DFT results

Q: What does PBE+D3(BJ) give for HfSnS$_4$ [#10] (+3% isotropic strain within the (100) plane)?
A: The lowest zone-center optical phonon frequency (negative if imaginary) is 44.10 cm^-1.

Q: What does revPBE give for MnFePt$_3$Ni$_3$ [#25]?
A: The magnetic moment is 1.22 μB/atom.